Calculated properties

formula & space group & system & functional & remark & G/A (ballistic) across (0001) [×10¹⁵ S/m²] & G/A (ballistic) across (10-10) [×10¹⁵ S/m²] & G/A (ballistic) across (11-20) [×10¹⁵ S/m²] & G/A (ballistic) across (10-11) [×10¹⁵ S/m²] \\
\hline
1T-HfTe2 & P-3m1 & r2SCAN structure & DFT (r2SCAN) & without dispersion, so weakly bound layers or chains may lie too far apart; its Fermi surface is small, so slight doping could change this greatly; it has a gap, or nearly one, in some functional, so may be no metal; the lattice has imaginary phonons at 295 K in one or more functionals & 0.0103 & 0.0291 & 0.0293 & 0.0268 \\
La5RuPb3 & P63/mcm & r2SCAN structure & DFT (PBEsol) & - & 0.296 & 0.154 & 0.155 & 0.248 \\